compound	space group	case	method	remark	result	measured
(10-10)-oriented InAlS₃ surface	P6₃/mmc	t_film = 10.2 Å	HSE06@PBE	-	theoretical band gap 2.01 eV	-
(11-20)-oriented GeSi₂ surface	P3m1	3.9 Å layer with hydrogen surface passivation	PET-OMat-S (machine-learned potential)	-	surface energy relative to the bulk and H2 molecules 0.122 J/m²	-
(001)-oriented AgCu surface	C2/m	t_film = 17.2 Å	vdW-DF-C09	-	density of states within about 0.2 eV of the Fermi level 0.290 states/eV per atom	-
HfSnSeSTe₂	-	atomically thin sheet	PBE	-	mean distance to the nearest neighbour 2.711 Å; height between the outermost atoms 3.757 Å; lattice constant a 7.674 Å; lattice constant b 13.72 Å; mean distance from Se to its 3 nearest neighbours 2.736 Å; mean distance from S to its 3 nearest neighbours 2.625 Å	-
CaF2	Fm-3m	(111) surface, 15.7 Å film	r2SCAN	-	ionization energy 8.51 eV	CaF2 (Fm-3m): ionisation energy 11.96 eV (printed as work function, counted from valence band top)
lithium fluoride (LiF)	I4/mmm	neutral Li monovacancy, +0.5% biaxial (001) strain, 32-atom supercell, F-rich conditions	WC	doubtful: it includes the strain energy of another functional's geometry	formation energy 0.92 eV	-
(11-20)-oriented Cd₂HgSeTe₂ surface	P3m1	t_film = 6.7 Å	PBEsol	-	electron affinity 4.07 eV	-
(110)-oriented YVRu₂ surface	P4/mmm	t_film = 4.4 Å	PBEsol	-	surface energy 1.73 J/m²	-